Simulation summary

Within r2SCAN+rVV10, monoclinic (P21/c) ZrO2 with Sm on 12.5% of the cation sites and compensating vacancies on 3.12% of the O sites (stress-free, one quasi-random Zr28Sm4O62 cell) is found to have a mean Z* of Sm of 4.07 e, a mean Z* of Zr of 5.24 e and a mean Z* of O of -2.63 e.